Calculated properties

Q: What does PBE+D3(BJ) give for a 2D form of ordered In0.75Ga0.25Te (space group Pm) (1 layer)?
A: The cleaving energy is 0.32 J/m2.